Calculated properties

## α-cristobalite SiO2(101) with a single-silanol density of 4.9 nm⁻², band of the C-C stretch of CH bonded to two C (mixed with the bend of CH bonded to two C; skeletal bend at Si bonded to C and three O; the 3rd highest in wavenumber of 4 such; one mode per cell) at the reacting site after the step O-H* + SiPh(OMe)3 → O-SiPh(OMe)2* + MeOH, 1.6 nm² supercell
PBEsol results
remark: not checked against measurements; the product may have lower forms
infrared intensity (per cell, field normal to the surface): 0.7 km/mol

## hydroxyl-terminated α-Al2O3(0001) (15.3 μ-OH/nm²), band of the O-H stretch of hydrogen-bonded OH bonded to two Al (one mode per cell) at the reacting site before the step O-H* + SiMe3Cl → O-SiMe3* + HCl, 1.4 nm² supercell
rev-vdW-DF2 results
remark: not checked against measurements
infrared intensity (per cell, field normal to the surface): 0.2 km/mol

## hydroxylated (-111) surface of monoclinic HfO2 with 2.3 terminal OH/nm² and 2.3 bridging OH/nm², band of the skeletal bend at C bonded to two C and N (mixed with the skeletal bend at CH bonded to two C; the 2nd highest in wavenumber of 4 such; one mode per cell) at the reacting site after the step OH* + aniline → NHPh* + H2O, 1.3 nm² supercell
r2SCAN+rVV10 results
remark: not checked against measurements; the product may have lower forms
infrared intensity (per cell, field normal to the surface): 9.5 km/mol

## clean Si(001)-2×1, band of the bend of GeH bonded to three Si (2 modes per cell) at the reacting site after the step AsH3(g) → AsH2* + H* (at neighbouring atoms of two dimers in one row (bare Ge and bare Ge)), 2.4 nm² cell
PBEsol results
remark: not checked against measurements; the product may have lower forms
infrared intensity (per cell, field normal to the surface): 0.0 km/mol

## β-Si3N4(0001) with 6.0 NH2/nm² and 6.0 NH/nm², band of the antisymmetric C-H stretch of CH3 bonded to C (4 modes per cell) at the reacting site after the step N-H* + Hf(MeCp)2Me(OMe) → N-Hf(MeCp)2(OMe)* + CH4, 1.5 nm² supercell
PBEsol results
remark: not checked against measurements; the product may have lower forms; rough, from few k-points
infrared intensity (per cell, summed over both in-plane directions): 35 km/mol

## AlN(10-10) fully covered with Al–NH2 and N–H groups (one adsorbate per top-layer Al or N), band of the antisymmetric N-H stretch of weakly hydrogen-bonded NH2 bonded to Al and Mo (one mode per cell) at the reacting site after the step N-H* + MoO2Cl2 → N-MoO2Cl* + HCl, 0.9 nm² supercell
PBEsol results
remark: not checked against measurements; the product may have lower forms; rough, from few k-points
infrared intensity (per cell, summed over both in-plane directions): 42 km/mol

## pristine Ru(0001), band of the rock of CH3 bonded to N (mixed with the antisymmetric deformation of CH3 bonded to N; the highest in wavenumber of 4 such; 4 modes per cell) at the reacting site after the step Hf(NMe2)4 → Hf(NMe2)3* + NMe2*, 1.0 nm² supercell
r2SCAN+rVV10 results
remark: not checked against measurements; the product may have lower forms
infrared intensity (per cell, field normal to the surface): 18 km/mol

## H–Ge(100)(2×1) with one Ge–H bond per dimer atom, band of the symmetric Si-C stretch of CH3 bonded to Si (one mode per cell) at the reacting site after the step Ge-H* + SiMe3(NMe2) → Ge-SiMe3* + HNMe2, 1.3 nm² supercell
PBEsol results
remark: not checked against measurements; the product may have lower forms
infrared intensity (per cell, field normal to the surface): 5.9 km/mol